Simulation summary

Calculations on CsAlS2 [C2/c, no. 15] with r²SCAN+rVV10 yield an E_f of -1.56 eV per atom.

Experimentally, DyH2 (Fm-3m) has a formation enthalpy of -52.7 kcal/mol (from dissociation pressures). With r2SCAN, we obtain for cubic dysprosium dihydride an E_f of -0.80 eV per atom.

With r2SCAN, we obtain for LaPtGe [I41md] an E_f of -1.21 eV per atom.

Calculations on potassium cuprate(III) [Cmcm, no. 63] with r²SCAN+rVV10 yield an E_f of -1.18 eV per atom.

With r²SCAN+rVV10, we obtain for Er2TeS2 [Immm] an E_f of -2.15 eV per atom.

With r2SCAN, we obtain for DyNiGe2 [Immm, no. 71] an E_f of -0.74 eV per atom.

With r²SCAN+rVV10, we obtain for CuAu-ordered GaAlAs2 [P-4m2, no. 115] an E_f of -0.52 eV per atom.

With HSE06+D3, we obtain for Tl2Cu2GeS4 [Ccce] an E_f of -0.41 eV per atom.

Calculations on NaCuTe [P63/mmc, no. 194] with r²SCAN+rVV10 yield an E_f of -0.57 eV per atom.

In the lab, Na3VO4 (phase not stated) shows a formation enthalpy of -1763.5 kJ/mol (298 K). With r2SCAN, we obtain for sodium orthovanadate [Pmn21, no. 31] an E_f of -2.34 eV per atom.

Calculations on Zr5Al2C6 [P-3m1] with PBE yield an E_f of -0.66 eV per atom.

With r2SCAN, we obtain for Hf2Te [P4/nmm, no. 129] an E_f of -0.57 eV per atom.

With optB86b-vdW, we obtain for GaAl3P2Se2 [R3m, no. 160] an E_f of -0.64 eV per atom.

Calculations on KIr2SiB [I4mm, no. 107] with r2SCAN yield an E_f of -0.44 eV per atom.

Calculations on lithium calcium germanate [I-42m, no. 121] with r2SCAN yield an E_f of -2.45 eV per atom.

With r²SCAN+rVV10, we obtain for GdBrCl2 [Cmcm, no. 63] an E_f of -2.49 eV per atom.